Computed values

When a sulfur-for-carbon substitution neighboring a boron-for-carbon substitution (SC–BC) in 4H-silicon carbide (P6_3mc, no. 186) (4H polytype, charge 0, spin 1/2, on the hexagonal site of C and the quasi-cubic site of C, about C1 symmetry, nucleus: C with 4 Si at 1.88 to 1.89 Å, 3.56 Å from the atom with the most spin) is calculated with r²SCAN on HSE06 geometries (remark: probably depends on the cell's size), the atomic spin population (Voronoi partitioning) is 0.005 electrons.
When a silicon-for-hafnium substitution neighboring a niobium-for-hafnium substitution (SiHf–NbHf) in monoclinic hafnium oxide (P2_1/c, no. 14) (charge 0, spin 1/2, about C1 symmetry, nucleus: Hf with 7 O at 2.09 to 2.25 Å, 3.44 Å from the atom with the most spin) is calculated with r²SCAN on HSE06 geometries, the atomic spin population (Voronoi partitioning) is 0.008 electrons.
When Pt on Si's site next to S on Si's site in diamond cubic Si (Fd-3m) (charge +1, spin 1/2, about C1 symmetry, nucleus: Si with 4 Si at 2.35 to 2.36 Å, 5.94 Å from the atom with the most spin) is calculated with DD-PBE0 on HSE06 geometries, the atomic spin population (Voronoi partitioning) is 0.033 electrons.
When a rhenium-for-aluminum substitution (ReAl) in alpha-alumina (charge +1, spin 3/2, about C3 symmetry, nucleus: Al with 6 O at 1.85 to 1.98 Å, 3.53 Å from the atom with the most spin, mean of 3 alike) is calculated with DFT-HSE06, the atomic spin population (Voronoi partitioning) is 0.004 electrons, the net s-electron spin within the atom's projector augmented-wave sphere is 0.001 electrons, the p-projected spin magnetization within the atom's PAW sphere is 0.002 electrons and the atomic d spin population ρd (PAW sphere) is 0.001 electrons.
When a tungsten-for-gallium substitution (WGa) in InGaZnO4 (IGZO) (P2/m, no. 10) (Ga and Zn ordered in rows, charge +2, spin 1/2, about Cs symmetry, nucleus: In with 6 O at 2.12 to 2.29 Å, 3.69 Å from the atom with the most spin, mean of 2 alike) is calculated with r²SCAN on HSE06 geometries (remark: sensitive to the k-mesh), the atomic spin population (Voronoi partitioning) is 0.003 electrons.
We ran PBEsol on HSE06 geometries on Ga on P's site in zinc-blende GaP (F-43m) (charge 0, spin 1, about C3v symmetry, nucleus: P with 4 Ga at 2.36 Å, 7.72 Å from the atom with the most spin, mean of 6 alike) (remark: the ground state is unsure) and found that its atomic spin population (Voronoi partitioning) is 0.021 electrons.
When a cadmium-for-silicon substitution (CdSi) in beta-silicon nitride (charge -1, spin 1/2, about Cs symmetry, nucleus: Si with 4 N at 1.73 to 1.74 Å, 3.3 Å from the atom with the most spin, mean of 2 alike) is calculated with DFT-HSE06, the atomic spin population (Voronoi partitioning) is -0.001 electrons.
When an iron-for-gallium substitution neighboring a beryllium-for-gallium substitution (FeGa–BeGa) in GaN (gallium nitride) (charge 0, spin 3, about C1 symmetry, nucleus: Fe with 4 N at 1.96 to 1.98 Å, part of the defect and with the most spin) is calculated with PBEsol on HSE06 geometries (remark: a state with opposed spins is lower; not HSE06's ground state; not a gapped ground state in this method), the atomic spin population (Voronoi partitioning) is 3.844 electrons.